bare CoSi2(111) slab whose topmost trilayer is Si–Co–Si, surface Co atom (bonded to 7 Si, and to Cl of the adsorbate; 0.5 Å below the adsorbate-free surface's top heavy atom) beside reacted GaCl3 (split into Cl2Ga (on Co and Si) and Cl (on Co and Si)), 0.91 nm⁻² coverage by r2SCAN+rVV10 (remark: other products may be lower) -> shortest bond length Co-Si 2.27 Å, longest bond length Co-Si 2.37 Å, bond length Co-Cl (to the adsorbate) 2.40 Å